Q: What does MS2 give for CsKAu2 [P4/mmm]?
A: The ΔE_mix vs. Pm-3m CsAu and Pm-3m KAu is 25.23 meV/atom.